Calculated properties

Calculations on N2H4* → NH2NH* + H* on Mo(110) precovered with 2.9 (CH3)3CN/nm² (simulation cell of 1.75 nm² in the surface plane) with harmonic transition-state theory on r2SCAN+rVV10//rev-vdW-DF2 (remark: the same calculation in rev-vdW-DF2 missed its lab check on clean surfaces' barriers; any barrier to entering the layer is left out) yield a log10 of the reaction probability per collision from the gas (300 °C, if the layer doesn't block it) of 0.0.